| Compound | Symmetry | System | Method | Remark | Result |
|---|---|---|---|---|---|
| reaction Al(Me-amd)(CH3)2* → Al(Me-amd)(CH3)* + CH3* on Ru(0001) | - | Me-amd: N,N'-dimethylacetamidinate | optB88-vdW//rev-vdW-DF2 | the same calculation in rev-vdW-DF2 missed its lab check | energy of the transition state relative to the gas-phase reactant -2.43 eV |
| gas-phase reaction BH2OCH(CH2N(CH3)2)(CH3) → BH2OCH(CH2NCH3)(CH3) + CH3 | - | - | a collision-limit estimate on r2SCAN-D4//PBE0-D3(BJ) with Lindemann falloff | not checked against measurements | log10 of an upper bound on the rate constant in s⁻¹ (300 °C, in 100 Pa of N2) -2.4 |
| hydrogen-covered germanium (110) surface | - | reaction BCl3(g) + H* → BCl2* + HCl(g) (exchange with a surface group; the two bonds swap partners) at a surface Ge atom, 1.36 nm² supercell | transition-state theory on HSE06-D3(BJ)//r2SCAN+rVV10 | not checked against measurements | log10 of the rate of crossing the barrier in s⁻¹ (from the gas at 1 Torr, per free site, 300 °C) -9.7; log10 of the rate of crossing the barrier in s⁻¹ (from the gas at 1 Torr, per free site, 400 °C) -7.9; log10 of the rate of crossing the barrier in s⁻¹ (from the gas at 1 Torr, per free site, 500 °C) -6.6; log10 of the rate constant of crossing the barrier in s⁻¹ (from the adsorbed state, 300 °C) -2.1; log10 of the rate constant of crossing the barrier in s⁻¹ (from the adsorbed state, 400 °C) 0.1; log10 of the rate constant of crossing the barrier in s⁻¹ (from the adsorbed state, 500 °C) 1.7 |
| alpha-Al2O3 | R-3c | interstitial Cu, charge +3, spin 1, about S6 symmetry, nucleus: Al with 6 O at 1.81 to 2.12 Å, 3.73 Å from the atom with the most spin, mean of 6 alike | PBEsol on HSE06 geometries | the isotropic part lacks core polarization | isotropic ²⁷Al hyperfine coupling a 0.54 MHz; axial ²⁷Al hyperfine coupling b (A∥ = a + 2b) 0.58 MHz |
| low-density amorphous InGaZnO4 (5.24 g/cm³) | - | Ga atom (neighbours O at 1.85, 1.86, 1.86 and 1.94 Å; nearest metal Ga at 3.03 Å; 6.12 Å from the defect) at an O vacancy holding one H (charge 0; as H on metal; the missing O was bonded to 2 Ga and 1 Zn; nearest metals Ga at 1.7 Å, Ga at 1.8 Å, Zn at 3.1 Å, Zn at 3.4 Å and In at 3.8 Å) | r2SCAN meta-GGA | a learned potential made the glass; this form is never the stable one in HSE06 | net s spin on the atom (in its PAW sphere) 0.002 electrons; net p spin on the atom (in its PAW sphere) 0.003 electrons; net d spin on the atom (in its PAW sphere) 0.001 electrons |
| diamond cubic silicon | - | nearest-neighbor Fe_i–Zn_Si pair, charge -1, spin 3/2, about C3v symmetry, nucleus: Fe with 1 Zn at 2.46 Å and 9 Si at 2.46 to 2.81 Å, part of the defect and with the most spin | PBEsol on HSE06 geometries | - | net spin on the atom (in its Voronoi cell) 2.243 electrons |
| the gas-phase dissociation MoO(OEt)⁻ → MoO⁻ + OEt | - | - | ωB97M-V//ωB97X-D3(BJ) | not checked against measurements; a ground state's spin is unsure; a structure keeps a stray imaginary mode | dissociation energy at 0 K 4.30 eV |
| Ni(CO)3 adsorbate on the Ni/Si-terminated NiSi(111) slab with a pre-existing Si adlayer of 5.2 atoms nm⁻² | - | supercell area of 1.16 nm² | RPBE//rev-vdW-DF2 | the same calculation in rev-vdW-DF2 missed its lab check on clean surfaces; an adsorbed state may be short-lived | change in adsorption energy from the clean surface (positive if weaker) 0.16 eV |
| benzotriazole adsorbed on bare Mo(110) | - | intact molecule, surface coverage 0.89 nm^-2 | rev-vdW-DF2 | the same calculation in r2SCAN+rVV10 missed its lab check | adsorption energy (negative if bound) -3.72 eV |
| third transition state of the Y-O bond rupture mechanism in the wet etching of Y2O3 by aqueous HF2⁻ (cluster model YF2(H2O)-OY(OH)2(H2O)) | - | 3 further explicit waters, etchant at 1 mol/L, a path on which the metal first binds the new group; at this point: Y-O breaks | ωB97M-V/SMD//B3LYP-D4 | - | Y-O Wiberg bond order (bond to the leaving group) 0.08; intrinsic atomic orbital charge on the central Y 1.55 e; intrinsic atomic orbital charge on the leaving O -0.85 e |
| single Co atom on free-standing monolayer 1H-WSe2 with one Se of the top layer substituted by O | - | at its most stable site | r2SCAN+rVV10 | - | shortest Co-Se distance 2.30 Å |
| indium-doped wurtzite GaN (8.33% of cation sites) | - | (0001) film, +1% epitaxial strain, one Ga44In4N48 SQS supercell | DFT (PBEsol) | not checked against measurements | static permittivity perpendicular to c (at fixed strain) 10.78; static permittivity along c (at fixed strain) 11.73 |